DFT results

r2SCAN+rVV10 gives an O atom (in C5H13AlO; bonded to C and Al, and to Si of the surface) of reacted AlMe2(OiPr) (inserted into a surface Si-Si bond) on Si(100)-(2×1):H with H–Si–Si–H dimers (adsorbed at a surface density of 0.85 × 10¹⁴ per cm²) (remark: other products may be lower) a bond length O-C of 1.50 Å, a bond length O-Al of 1.92 Å, a bond length O-Si (to the surface) of 1.72 Å and a height above the adsorbate-free surface's top heavy atom of 1.6 Å.
ωB97M-V//ωB97X-D3(BJ) predicts that the product complex of the gas-phase protolysis CoCp(CO)2 + HCl → CoCl(CO)2 + CpH (singlet) (remark: not checked against measurements) has an enthalpy at 298 K relative to the separated reactants of 16.0 kJ/mol.